Computed values

Formula	Case	Functional	Remark	Work function Φ [eV]
ScInSb2Te6	sheet	LDA	doubtful	5.00
AsVSe4	2D sheet	LDA	doubtful	5.40
TiPBr	sheet, -1.5% uniaxial strain in its plane, at right angles to a shortest lattice vector	PBEsol	-	5.46
molybdenum ditelluride	2D sheet	PBE+rVV10L	-	4.46
HfSnSe4	2D sheet	r2SCAN	-	6.00
TaWS4	2D sheet, -3% in-plane biaxial strain	PBE	-	5.77
HfNbS4	2D sheet, -2% in-plane biaxial strain	PBEsol	-	5.53
Ge2Sb2Te	2D sheet	PW91	-	4.53
iron selenide	2D sheet, -0.8% in-plane biaxial strain	PBEsol	doubtful	4.32
carbon	2D sheet, +1% in-plane uniaxial strain perpendicular to the shortest lattice vector	revPBE	-	4.19
iron telluride	2D sheet	r2SCAN	doubtful	4.84
NaGaSe2	sheet, on the lattice of InGaSe2	LDA	doubtful	5.09
In2PbGeI2	2D sheet	HSEsol	doubtful: this k-mesh is coarse for a metal	5.08
ordered Hf0.5Ti0.5Se2	2D sheet	PW91	doubtful	5.35
GeSb2S4	sheet, on the lattice of GeSb2Se4	LDA	doubtful	5.51
VNbSe4	2D sheet	LDA	-	5.72